optB88-vdW//rev-vdW-DF2 run on the reaction CNH* → NH* + C* on Ru(10-11) (remark: the same calculation in rev-vdW-DF2 missed its lab check) finished: activation energy from the adsorbed reactant = 0.91 eV